Calculated properties

Task: estimate the r2SCAN result for a Ga atom (bonded to 4 O at 1.83 to 1.85 Å) in InGaZnO$_4$ in a low-density amorphous state at 4.75 g/cm³ (quenched structure 2, no defects) (remark: such values missed their lab check; a learned potential made the glass).
Answer: gallium-71 quadrupolar coupling C_Q -11.3 MHz and electric field gradient asymmetry parameter 0.79

Q: What does transition-state theory on ωB97M-V//r2SCAN+rVV10 give for the reaction Si-H* + SiMe3(NMe2) → Si-NMe2* + SiHMe3 (SiMe3(NMe2) = (dimethylamino)trimethylsilane) on (0001) surface of β-Si$_3$N$_4$ bearing 6.0 Si-H bonds and 6.0 NH groups per square nanometer (1.50 nm² surface unit cell, gas-phase pressure of 10 Pa) (remark: r2SCAN+rVV10 missed its lab check on sticking probabilities; with estimated vibrations)?
A: The common logarithm of the net per-site reaction rate in s⁻¹ at 150 °C, competition from other reactions ignored is -22.6, the common logarithm of the net per-site reaction rate in s⁻¹ at 250 °C, competition from other reactions ignored is -18.9, the common logarithm of the net per-site reaction rate in s⁻¹ at 350 °C, competition from other reactions ignored is -16.4 and the common logarithm of the net per-site reaction rate in s⁻¹ at 450 °C, competition from other reactions ignored is -14.5.

Q: What does transition-state theory on HSE06-D3(BJ)//r2SCAN+rVV10 give for the reaction Ge-H* + GeH4 → Ge-GeH3* + H2 on 2×1-reconstructed Ge(100) with both atoms of each dimer terminated by one H apiece (1.28 nm² surface unit cell, gas-phase pressure of 10 Pa) (remark: r2SCAN+rVV10 missed its lab check on sticking probabilities; other bonds change too)?
A: The common logarithm of the net per-site reaction rate in s⁻¹ at 150 °C, competition from other reactions ignored is -16.7, the common logarithm of the net per-site reaction rate in s⁻¹ at 250 °C, competition from other reactions ignored is -13.1, the common logarithm of the net per-site reaction rate in s⁻¹ at 350 °C, competition from other reactions ignored is -10.6 and the common logarithm of the net per-site reaction rate in s⁻¹ at 450 °C, competition from other reactions ignored is -8.8.

Task: estimate the rev-vdW-DF2 result for the reaction Si2* → 2 Si* on Al-terminated γ-TiAl(110) (remark: the saddle has no imaginary mode on a rigid slab).
Answer: breaking Si–Si bond length in the transition state 3.80 Å, q$_{ads}$(TS), net Bader charge -2.64 e and ZPE correction to E$_a$,fwd -0.02 eV

Q: What does r2SCAN+rVV10 give for the reaction SiMe3(NEt2) → C7H18NSi* + H* (by C-H scission, with the H going to the surface's N; SiMe3(NEt2) = (diethylamino)trimethylsilane) on clean (100) surface of TiN (surface cell area 1.16 nm²)?
A: The H-N distance of the bond formed in the reaction, in the product geometry is 1.03 Å.

Task: estimate the ωB97M-V//r2SCAN+rVV10 result for the etch step *Hf + *OH + HBr(g) → *Hf-Br + H2O(g) (HBr turning OH into H2O; once the site has reacted with 1 HBr) on HfO$_2$($\bar{1}$11) (monoclinic phase, bare surface) (1.31 nm² supercell) (remark: not checked against measurements; other bonds change too).
Answer: energy change of reaction, separated reactants to products after desorption -0.21 eV and E$_{des}$ of the gaseous product 0.60 eV

Task: estimate the LC-ωPBE-D3(BJ)/SMD//B3LYP-D4 result for the transformation of H$_3$PO$_4$ plus GeH$_3$(OH) into H$_2$O plus P(O)(OH)$_2$(OGeH$_3$) under aqueous conditions (undissociated solutes at 1 mol L⁻¹ in pure water, no explicit solvent molecules) (remark: checked against only a few measurements).
Answer: ΔG of reaction (25 °C) -13.6 kJ mol⁻¹

Q: What does HSE06 give for polar orthorhombic (Pca21) HfO$_2$ with Y on 12.5% of the cation sites and compensating vacancies on 3.12% of the O sites (unstressed, disorder represented by a single Hf$_{28}$Y$_4$O$_{62}$ quasirandom cell) (remark: not checked against measurements)?
A: The isotropic aggregate bulk modulus, (K$_V$ + K$_R$)/2 is 203 GPa and the modulus of rigidity (Hill average) is 93 GPa.

Task: estimate the r2SCAN+rVV10 result for the reaction Si-Si + HF → Si-F + H-Si of one molecule with one Si-Si bond in SiN:H (Si-rich, amorphous, H content 13 at.%, model Si$_{52}$N$_{56}$H$_{16}$) (at one 2.56 Å bond picked for a low transition state, with the attacked Si bonded to 1 H, 2 N and 1 Si, and the leaving Si to 1 N and 3 Si at angles of 89°, 118° and 126° to the bond, at the transition state) (remark: the glass is a bond-switching model; other bonds change too; the highest of 4 saddles; a higher saddle may lie on the way).
Answer: imaginary vibrational frequency with the remaining glass atoms frozen 606 cm^-1, distance between the attacked and leaving Si atoms 2.52 Å, Si–F distance (attacked atom to the molecule's F) 3.53 Å, F(molecule)–H(transferred) distance 1.12 Å and Si···H distance (leaving atom to transferred atom) 1.89 Å

Task: estimate the HSE06 + Boltzmann transport with a constant relaxation time result for Sc$_5$Pd$_4$Si$_6$ in Immm, no. 71 (r2SCAN-relaxed structure, a < b < c) (remark: the same calculation in r2SCAN missed its lab check on Hall coefficients for a constant mean free path; so anisotropic that a polycrystal's value can lie far from the mean).
Answer: ordinary R$_H$ at 295 K (H ∥ a, low-field limit, negative if electron-like) -6.97 ×10⁻¹⁰ m³/C, ordinary R$_H$ at 295 K (H ∥ b, low-field limit, negative if electron-like) 16.7 ×10⁻¹⁰ m³/C, 295 K low-field ordinary Hall coefficient (B along c, electrons negative, holes positive) 18.1 ×10⁻¹⁰ m³/C and orientationally averaged weak-field ordinary Hall coefficient at 295 K 9.26 ×10⁻¹⁰ m³/C

Task: estimate the HISS + transition-state theory with a kT/h prefactor result for O vacancy close to the Al$_{0.25}$Ga$_{0.75}$N(0001)/Al$_2$O$_3$ interface (1.1 Å into the amorphous Al2O3 from interface 1, the Ga face, (0001), of Al0.25Ga0.75N against Al2O3, total charge +1, reaction: H in the O vacancy → the vacancy + H on a nearby anion) (remark: one path at one site in one model; no saddle lies above both ends; not checked against measurements).
Answer: log₁₀ of the forward reaction rate (s⁻¹) including zero-point energy at 125 °C -19.4 and log₁₀ of the forward reaction rate (s⁻¹) including zero-point energy at 400 °C -5.9

Task: estimate the r2SCAN+rVV10 result for Ru on free-standing pristine 1L 1H-WSe$_2$ under +4% biaxial strain (tensile) (remark: not checked against measurements; a trap on the path costs more to leave).
Answer: permeation barrier across the sheet, referenced to the landing site 0.39 eV

Task: estimate the HSE06 result for O-deficient site (V_O) with 2 H added, close to the a-Al$_2$O$_3$/a-InGa$_3$Zn$_2$O$_8$ interface (at a depth of 1.1 Å in amorphous InGa$_3$Zn$_2$O$_8$ from interface 1) (remark: one site in one model; the passivant doesn't stay bonded at the defect).
Answer: net spin polarization N↑ − N↓ in charge state +4 0.00 Bohr magnetons

Task: estimate the DD-r2SCAN result for the O$_{N}$–C$_{N}$ center in boron nitride in F$\bar{4}$3m, no. 216 (lowest formation energy configuration for each q) (remark: not checked against measurements).
Answer: lowest principal value of the elastic dipole tensor for q = +1, E$_F$ = E$_{VBM}$ (positive = expansive) 3.7 eV, intermediate principal value of the elastic dipole tensor (positive = expansive) for charge state +1, Fermi level at the VBM 7.4 eV and largest principal value of the elastic dipole tensor in charge state +1 with the Fermi level at the VBM (positive for lattice expansion) 8.5 eV

Task: estimate the scalar-relativistic r2SCAN result for an isolated neutral As–Sb atom pair (lowest electronic state found, interaction energy divided by the bare nuclear Coulomb repulsion) (remark: not checked against measurements).
Answer: screening function χ at an internuclear separation of 2.2 Å -0.000282

Q: What does r2SCAN-D4/SMD//B3LYP-D4 give for the Ge-Ge bond-breaking attack of OH⁻(aq) on the GeH(OH)$_2$-GeH$_3$ cluster model of germanium (3 additional explicit water molecules, 1 M etchant, associative mechanism) (remark: this method missed its lab check; ωB97M-V's barriers for Ge and SiGe are far above those from measured etch rates)?
A: The Gibbs free energy barrier at 25 °C (largest rise from the reactants or any preceding minimum) is 61.9 kJ mol⁻¹ and the log10 of the reaction rate per bond in 1/s from the Eyring equation at 25 °C with 1 M etchant is 2.0.

Q: What does r2SCAN with semicore states give for an In atom (bonded to 5 O at 2.08 to 2.24 Å) (the higher in coupling of 2 such) in amorphous In$_2$O$_3$ (quenched structure 3, no defects) (remark: such values missed their lab check, which had only other elements; a learned potential made the glass)?
A: The quadrupole coupling constant C_Q of ¹¹⁵In is 147 MHz.

Q: What does RPBE ΔSCF on r2SCAN+rVV10 geometries give for an O atom (bonded to C, and to W of the surface) of intact adsorbed tricarbonyl(2,3-dimethylbutadiene)ruthenium on clean W(110) surface (adsorbed at an areal density of 0.88/nm²) (remark: not checked against measurements; at best metastable, as a reacted form is lower)?
A: The O 1s core-electron binding energy shift (ΔCEBE) relative to O attached to C in an isolated Ru(dmbd)(CO)$_3$ molecule, after adding the adsorbate-free slab's work function is -3.54 eV.

Q: What does ωB97M-V/SMD//B3LYP-D4 with no outer waters give for Zn(CH$_4$N$_2$O)(H$_2$O)$_5$²⁺ (aq) (octahedral, singlet, ligand bound by 1 carbonyl O; ligand, in any protonation state: urea)?
A: The IAO net charge q(Zn) is 1.57 e, the intrinsic atomic orbital charge on the urea ligand is 0.07 e, the mean IAO fragment charge per aquo ligand is 0.07 e and the most positive IAO partial charge among the hydrogen atoms is 0.436 e.

Task: estimate the CCSD(T)//ωB97X-D3(BJ) result for the production of CF$_3$⁻ plus C$_2$F$_3$ by dissociative attachment of a free electron to vapor-phase C$_3$F$_6$ (parent molecule: hexafluoropropene) (remark: not checked against measurements).
Answer: thermochemical threshold at 0 K 2.95 eV

Task: estimate the ωB97M-V//r2SCAN+rVV10 result for a neutral In atom on Ga's site in clean GaN(000$\bar{1}$) surface with gallium adatoms in a (2×2) arrangement (1.05 nm² supercell) (remark: r2SCAN+rVV10 missed its lab check).
Answer: layer-6-to-layer-4 segregation energy, negative values favour segregation -0.07 eV

Task: estimate the HSE06 result for the point defect Cr$_{i}$ in cubic scandium(III) oxide (remark: a lower state may be missing; less sure for a partly filled d or f shell; the host's gap may be too narrow; this method missed its lab check).
Answer: transition level ε(3+/2+) measured from the VBM 3.33 eV, transition level ε(3+/2+) measured down from the CBM 2.38 eV, transition level ε(2+/+) measured from the VBM 3.73 eV, transition level ε(2+/+) measured down from the CBM 1.98 eV, transition level ε(+/0) measured from the VBM 5.06 eV and transition level ε(+/0) measured down from the CBM 0.65 eV

Q: What does PBEsol on rescaled r2SCAN geometries give for the neutral point defect v$_{V}$ in vanadium disilicide in P6$_2$22, no. 180 (referenced to elemental V) (remark: not checked against measurements)?
A: The energy of formation is 3.22 eV.

Q: What does rev-vdW-DF2 give for an adsorbed titanium cluster of 6 atoms on graphene (not reacted with the substrate) (remark: the same calculation in r2SCAN+rVV10 missed its lab check)?
A: The energy of the heaped or upright form less the flat-lying form is -0.95 eV.